Simulation summary

compound; symmetry; system; functional; remark; ΔHf (EF = E_VBM + Eg/2) [eV]
chalcopyrite MgSnAs2; I-42d; aluminum-for-magnesium substitution (AlMg), in the growth that favours it most; r2SCAN+rVV10 with HSE06 band edges; -; 0.11
tetragonal Al2MoO6; P42/mnm; aluminum self-interstitial (Al_i), in the growth that favours it most; r2SCAN with HSE06 band edges; further charges may be stable; -1.17